According to PBEsol, monoclinic potassium lithium platinum oxide (K$_{2}$Li$_{2}$PtO$_{4}$) (#12) (remark: doubtful) has a hole mass (harmonic mean over directions) of 2.648 m_e.

At the PBEsol level, trigonal RbLiTeI$_{6}$ (#149) (remark: doubtful) shows a hole mass (harmonic mean over directions) of 1.356 m_e.

At the r2SCAN level, tetragonal lead magnesium tin telluride (Pb$_{2}$MgSnTe$_{4}$) (#99) shows a hole mass (harmonic mean over directions) of 0.074 m_e.

According to optB86b-vdW, rhombohedral magnesium lanthanum niobium oxide (Mg$_{2}$LaNbO$_{6}$) (#146) has a hole mass (harmonic mean over directions) of 1.705 m_e.

At the SOGGA11 level, triclinic strontium zinc mercury arsenide (Sr$_{4}$Zn$_{3}$HgAs$_{4}$) (#1) shows a hole mass (harmonic mean over directions) of 0.650 m_e.

According to PBEsol, hexagonal rubidium barium arsenide (RbBaAs) (#194) has a hole mass (harmonic mean over directions) of 0.176 m_e, a shear modulus (Hill average) of 18.20 GPa, a Young's modulus (Hill average) of 44.79 GPa, an elastic constant C11 of 53.23 GPa and an elastic constant C12 of 24.35 GPa.

At the vdW-DF3-opt2 level, rhombohedral CdSnGe$_{2}$O$_{6}$ (#146) (remark: doubtful: it relaxed to a cell whose proportions differ from the given one's by over 8%) shows a hole mass (harmonic mean over directions) of 1.236 m_e.

At the TASK level, hexagonal BaCdPH (#186) shows a hole mass (harmonic mean over directions) of 0.363 m_e.